Computed values

Formula  Case  Functional  Remark  Result
gaseous CH2=C=O  name: ketene  binary-encounter-Bethe (BEB) theory on G0W0 levels//ωB97X-D3(BJ)  not checked against measurements  total electron impact ionisation cross-section at 10 eV 0.0240 Å²; total electron impact ionisation cross-section at 12 eV 0.269 Å²; total electron impact ionisation cross-section at 15 eV 0.625 Å²; total electron impact ionisation cross-section at 20 eV 1.63 Å²; total electron impact ionisation cross-section at 30 eV 3.45 Å²; total electron impact ionisation cross-section at 50 eV 5.14 Å²
4H-SiC  ruthenium-on-silicon substitution, 4H polytype, silicon h site, +1 charge state with 1 unpaired spin  DFT (r2SCAN)  rough, as its electronic state depends on the k-points  d(Ru–C) for the 3 closest C atoms 1.97 Å; 4th shortest Ru–C interatomic distance 1.98 Å
the transition state of the gas-phase abstraction RhCl(CO)2 + GeH3 → Rh(CO)2 + GeH3Cl  doublet path  ωB97X-D3(BJ)  -  length of the breaking Rh–Cl bond 2.37 Å; Mayer bond index of the breaking Rh···Cl bond 0.50; forming Ge–Cl bond length 2.40 Å; Mayer bond order between the bond-forming Ge and Cl atoms 0.59
NO adsorbed on Si(111), with one Cl on each top Si atom  coverage 0.87 per nm², intact  rev-vdW-DF2//r2SCAN+rVV10  not checked against measurements; the gap nearly closes, so it's sensitive to the cell and method; at best metastable, as a reacted form is lower in r2SCAN+rVV10  adsorption energy, negative when adsorption is favourable -0.10 eV